DFT results

## diamond cubic Si (space group Fd-3m), Pd on Si's site, charge +1, spin 1/2, about C3v symmetry, nucleus: Pd with 4 Si at 2.38 to 2.40 Å, part of the defect, 2.4 Å from the atom with the most spin
r2SCAN on HSE06 geometries results
net unpaired spin inside the atomic Voronoi polyhedron: 0.176 electrons

## a 6-atom Ta cluster on Mo(110), lowest form found, unreacted with the surface
RPBE results
remark: the same calculation in r2SCAN+rVV10 missed its lab check
−E_form per atom of the adsorbed cluster, relative to isolated adatoms (positive = stable): 0.64 eV
E_(N−1) + E1 − EN (adsorbed clusters and isolated adatom): 1.03 eV
E/atom above the bulk metal: 0.42 eV
energy released per atom on forming the adsorbed cluster from free gas-phase atoms (positive if exothermic): 7.05 eV
energy to split into supported clusters of 4 and 2 atoms: 0.99 eV
energy to split into supported clusters of 3 and 3 atoms: 1.21 eV

## the gas-phase reaction InMe2 → InMe + Me
ωB97M(2)//PBE0-D3(BJ) results
remark: not checked against measurements
BDE_298: 111.3 kJ/mol

## HfO₂:Bi (Pca2₁, 12.5% cation-site substitution, 3.12% of O sites vacant for charge balance), zero stress, one Hf₂₈Bi₄O₆₂ special quasirandom structure (SQS)
r2SCAN+rVV10 results
Q_Bader(Bi), mean: 1.97 e
Q_Bader(Hf), mean: 2.72 e
Q_Bader(O), mean: -1.36 e